Calculated properties

Calculations on hexagonal Hg2La (P6/mmm) with r2SCAN yield a Fermi-level spin polarization magnitude of 23 % and an E(lowest non-FM order) − E(FM) of 8 meV per magnetic atom.